First-principles data

Crystal & Space group & System & Theory & Remark & Surface energy [J/m²] \\
\hline
orthorhombic Zr$_{2}$CuGe$_{4}$ & Cmcm, orthorhombic & (001) surface plane, 9.4 Å thick & PET-OMat-S (machine-learned potential) & - & 1.39 \\
tetragonal InGaAs$_{2}$ & P$\bar{4}$m2, tetragonal & (100) surface plane, 10.4 Å thick & HISS & doubtful: it includes the strain energy of another functional's geometry & 0.66 \\
tetragonal Y$_{3}$PSb$_{2}$ & I4/mmm, tetragonal & (100) surface plane, 8.4 Å thick & r2SCAN & - & 1.13 \\
Rh5Pt4 & I4/mmm & (001) surface, 7.7 Å film & r2SCAN+SOC & doubtful: it includes the strain energy of another functional's geometry & 2.37 \\
tetragonal YbNi$_{4}$P$_{2}$ & P4$_{2}$/mnm, tetragonal & (001) surface plane, 5.3 Å thick & r2SCAN+rVV10 & doubtful: it includes the strain energy of another functional's geometry & 2.16 \\
trigonal Cd$_{3}$STe$_{2}$ & P3m1, trigonal & (11$\bar{2}$0) surface plane, 6.6 Å thick & r2SCAN & - & 0.29 \\
tetragonal Y$_{5}$PdIn$_{4}$ & P4/mmm, tetragonal & (101) surface plane, 10.3 Å thick & r2SCAN & - & 1.19 \\
tetragonal Li$_{2}$BaAs$_{2}$ & I4/mmm, tetragonal & (100) surface plane, 11.2 Å thick & PET-MAD-S 1.6 (machine-learned potential) & - & 0.95 \\
rocksalt holmium antimonide & - & (110) surface plane, 4.3 Å thick & LDA & doubtful: it includes the strain energy of another functional's geometry & 1.05 \\
Ni2SmGe2 & I4/mmm & (100) slab, 8.1 Å film & PBEsol & - & 1.41 \\
monoclinic LaCoAl & P2$_{1}$/c, monoclinic & (001) surface plane, 10.1 Å thick & PBEsol & - & 1.39 \\
tetragonal CrCu$_{8}$ & I4/mmm, tetragonal & (001) surface plane, 7.3 Å thick & PBEsol & - & 1.83 \\